DFT results

r2SCAN+rVV10 gives the Wulff shape of polar orthorhombic (Pca21) Hf0.5Zr0.5O2 (polar axis c, with water at a chemical potential of -1.5 eV from a free molecule's energy at 0 K, built from the faces (001), (010), (011), (100), (101), (110), (111)) (remark: not checked against measurements) an area share of the (010) faces of 6 %.